Simulation summary

| compound | symmetry | case | method | remark | net spin magnetization integrated over the cell [μ_B] | largest on-site spin moment [μ_B] |
|---|---|---|---|---|---|---|
| NbFeBa2O6 | P4/mmm | neutral O-site vacancy (next to 2 Nb), 30-atom cell | HSEsol | not the ground state | 13.67 | 3.889 |
| Ga2InN3 | P3m1 | Pb-on-In substitution (site 1 of 2), 1 in 6 | DFT-PBE | doubtful | 0.121 | 0.018 |
| GeCr2SiSe6 | - | Ga-on-Si substitution in a sheet, 1 in 4 | DFT-PBE | - | 23 | 2.852 |
| Zn2Mg5O7 | C2/m | Cu-on-Mg substitution (site 1 of 3), 20% Cu | PBE+U+D3 | - | 1 | 0.678 |
| Cs2PtC2 | P-3m1 | neutral Cs vacancy, 30-atom cell | DFT-r2SCAN | - | 0.999 | 0.111 |
| TiZr2HfO8 | Pm | neutral Zr-site vacancy (site 1 of 2), 24-atom cell | DFT-r2SCAN | - | 4 | 0.930 |
| TiO2 | Pnma | neutral Ti vacancy, 24-atom cell | DFT-PBE | - | 2 | 0.693 |
| Mo2S2SeTe | P3m1 | Sb-on-Mo substitution (site 4 of 4), 1 in 12 | rVV10 | doubtful: the moment doesn't fit the electron count, so bands are partly filled on this k-mesh | 0.595 | 0.143 |
| Al2InScN4 | I-4 | Pb-on-In substitution, 1 in 4 | DFT-r2SCAN | doubtful | 0.374 | 0.059 |
| Au4LaRbO8 | I-4 | neutral interstitial Au, 28-atom cell | PBE+D3 | doubtful: the moment doesn't fit the electron count, so bands are partly filled on this k-mesh | 0.778 | 0.111 |
| SnSi5C6 | P3m1 | P-on-Si substitution (site 5 of 5), 1 in 15 | DFT-HSE06 | doubtful | 0.500 | 0.035 |
| Cd3Se2Te | P3m1 | Sb-on-Se substitution (site 1 of 4), 25% Sb | DFT-PBEsol | doubtful | 0.164 | 0.056 |